Simulation summary

L12 Ag3In, cell and coordinates from the r²SCAN meta-GGA
functional: LAK
mean Fermi velocity: 13.9 ×10⁵ m/s

Al2BaSi2 in Pnma, r2SCAN-optimized geometry with lattice parameters b < a < c
functional: r²SCAN with spin–orbit coupling
remark: its Fermi surface is small, so slight doping could change this greatly
mean Fermi velocity: 3.74 ×10⁵ m/s

BaNi2Ge2 in I4/mmm, r2SCAN structure
functional: HSE06
mean Fermi velocity: 7.48 ×10⁵ m/s

As2Ru2Sr in I4/mmm, cell and coordinates from the r²SCAN meta-GGA
functional: HSE06
mean Fermi velocity: 6.89 ×10⁵ m/s